{"compound": "unsupported (100) slab of rutile TiO2 (space group P42/mnm) containing 6 cation layers", "system": "2×2 cell, with 3 × (O replaced by 2 F) on each face per 54 Å² cell", "method": "one-shot HSE06 on r2SCAN+rVV10 orbitals and geometries", "remark": "not checked against measurements; these methods wrongly put other TiO2 phases below rutile", "energy relative to the bulk rutile (P42/mnm) phase and free HF and H2O at 0 K [meV per cation]": -118.1}